{"formula": "orthorhombic ordered IrRh₂Al₁.₅Ga₁.₅", "sg": "Pmmm, orthorhombic", "case": "uniaxial [100] strain of +2.4%", "xc": "PBEsol", "remark": "doubtful: the average over energy may be far from the value at the Fermi level itself, and can even change the other way", "density of states within about 0.4 eV of the Fermi level [states/eV per atom]": 0.336}
{"formula": "orthorhombic As₂TeO₆", "sg": "Cmce, orthorhombic", "xc": "revM11", "onset of strong absorption (10 per μm) [eV]": 7.578, "reflectance at 589 nm [%]": 7.951, "refractive index at 589 nm": 1.786, "extinction coefficient at 589 nm": 0.000, "refractive index at 193 nm": 1.977, "extinction coefficient at 193 nm": 0.000}